- fcc Re: rSCAN B0 395 GPa; vs experimental value: Re (P63/mmc): bulk modulus = 363.5 GPa (single crystal, 298 K, Reuss value from single-crystal elastic constants)
- intermetallic BaAuBi (space group P6₃/mmc): DFT-PBEsol B0 45 GPa